Computed values

YB2C2 [#12], Cl atom occupying a B lattice site (Cl_B), 1 in every 12 substituted by GGA-PBE → a-axis length 7.529 Å, unit-cell parameter b 7.791 Å, length of lattice vector c 3.702 Å, average of the 3 shortest interatomic distances from the doping site 2.268 Å, atomic volume change ΔΩ/Ω_0 6.062 %
Fe3CoNi2 [P4/mmm], under +1% of biaxial strain in the (001) plane by GGA-PBE → a-axis length 2.542 Å, length of lattice vector c 10.57 Å
HfTiO4 (hafnium titanium oxide) [#5] by GGA-PBEsol → a-axis length 5.515 Å, unit-cell parameter b 5.524 Å, length of lattice vector c 5.680 Å, β (conventional cell) 118.4 degrees
Be3Ga [P-6m2] by GGA-PBEsol → a-axis length 2.464 Å, length of lattice vector c 8.339 Å, crystallographic density D_x 3.663 g/cm^3, mean NN distance 2.296 Å, Ga–neighbour distance averaged over the 12 closest atoms 2.644 Å
ScIn2Al3N6 (scandium indium aluminum nitride) [#156] by GGA-PBEsol → a-axis length 3.290 Å, length of lattice vector c 16.30 Å
NiCu3 intermetallic [#225], Mn atom occupying a Ni lattice site (Mn_Ni), 1 in every 8 substituted by GGA-PBE → a-axis length 5.734 Å, average of the 8 shortest interatomic distances from the doping site 2.518 Å, atomic volume change ΔΩ/Ω_0 1.040 %
Se [#152] by PBE+D3(BJ) → a-axis length 4.039 Å, length of lattice vector c 5.136 Å, crystallographic density D_x 5.421 g/cm^3, mean NN distance 2.445 Å, Se–neighbour distance averaged over the 2 closest atoms 2.445 Å; vs experiment: a = 4.36, c = 4.95 Å (298 K, crystalline), density = 4.79 g/cm³ (α, blue, hexagonal, 293 K)
SbBN2 [#164], O atom occupying a N lattice site (O_N) (next to 3 Sb), 1 in every 16 substituted by rev-vdW-DF2 → a-axis length 2.851 Å, length of lattice vector c 15.75 Å, average of the 3 shortest interatomic distances from the doping site 2.091 Å, atomic volume change ΔΩ/Ω_0 -1.304 %
InAlGaScO6 [#146], Zr atom occupying a Sc lattice site (Zr_Sc), 1 in every 4 substituted by r²SCAN → a-axis length 5.195 Å, length of lattice vector c 13.51 Å, average of the 6 shortest interatomic distances from the doping site 2.130 Å, atomic volume change ΔΩ/Ω_0 1.196 %
Pb2ZrSnO6 [Pmm2] by GGA-PBEsol → a-axis length 4.109 Å, unit-cell parameter b 8.174 Å, length of lattice vector c 4.193 Å, crystallographic density D_x 8.494 g/cm^3, mean NN distance 2.129 Å, Zr–neighbour distance averaged over the 6 closest atoms 2.086 Å
WMo2 intermetallic [#164] by LDA → a-axis length 4.412 Å, length of lattice vector c 2.700 Å, crystallographic density D_x 13.71 g/cm^3, mean NN distance 2.699 Å, shortest interatomic contact 2.699 Å
SbScSe2Te [#160], S atom occupying a Te lattice site (S_Te), 1 in every 7 substituted by PBE+D3(BJ) → a-axis length 3.968 Å, length of lattice vector c 28.58 Å, average of the 3 shortest interatomic distances from the doping site 2.493 Å, atomic volume change ΔΩ/Ω_0 -0.913 %
Zn2STe [#160] by GGA-PBEsol → a-axis length 4.047 Å, length of lattice vector c 19.86 Å, crystallographic density D_x 5.137 g/cm^3, mean NN distance 2.400 Å, shortest interatomic contact 2.309 Å
SnGe3Si2N8 [#6] by GGA-PBEsol → a-axis length 7.908 Å, unit-cell parameter b 3.073 Å, length of lattice vector c 8.036 Å
1T-NiTe2 [#164] by GGA-PBE → a-axis length 3.889 Å, length of lattice vector c 5.305 Å; vs experiment: a = 3.869, c = 5.308 Å (melonite, cadmium iodide type)
CaSrSbI [#123] by GGA-PBEsol → a-axis length 4.668 Å, length of lattice vector c 6.326 Å, crystallographic density D_x 4.533 g/cm^3, mean NN distance 3.163 Å, shortest interatomic contact 3.163 Å
cristobalite SiO2 [#92] by LDA → a-axis length 4.921 Å, length of lattice vector c 6.819 Å, crystallographic density D_x 2.417 g/cm^3, mean NN distance 1.620 Å, shortest interatomic contact 1.620 Å; vs experiment: a = 4.971, c = 6.928 Å (α-cristobalite, 296 K), density = 2.26 g/cm³ (cristobalite, X-ray density, phase in fly ash sintered at 1200 C, X-ray diffraction)
InAlAsSb [P3m1] by GGA-PBEsol → a-axis length 4.321 Å, length of lattice vector c 7.079 Å
TiMg2SiO6 [#146] by GGA-PBEsol → a-axis length 4.959 Å, length of lattice vector c 13.09 Å
half-Heusler SnNiTi [#216], Zr atom occupying a Ti lattice site (Zr_Ti), 1 in every 8 substituted by GGA-PBEsol → a-axis length 5.896 Å, average of the 4 shortest interatomic distances from the doping site 2.587 Å, atomic volume change ΔΩ/Ω_0 1.439 %
Sn2Ge5Si [P3m1] by r²SCAN → a-axis length 4.155 Å, length of lattice vector c 13.62 Å
Ti3Se2Te4 [#156] by PBE+D3(BJ) → a-axis length 3.622 Å, length of lattice vector c 18.75 Å
HfZrBr8 (hafnium zirconium bromide) [#3] by PBE+D3(BJ) → a-axis length 6.528 Å, unit-cell parameter b 7.810 Å, length of lattice vector c 6.685 Å
NiO (nickel oxide) [#225] by GGA-PBE (remark: not the ground state) → a-axis length 4.213 Å, crystallographic density D_x 6.636 g/cm^3, mean NN distance 2.106 Å, shortest interatomic contact 2.106 Å; vs experiment: a = 4.177 Å (undoped), density = 6.72 g/cm³ (298 K)